crystal & space group & functional & density [g/cm³] & cohesive energy (E$_{coh}$) [eV atom⁻¹] & N(E$_{F}$) [per eV per atom] \\
\hline
Fe3GaSn2 & P6/mmm & r2SCAN & 7.68 & 3.87 & 0.308 \\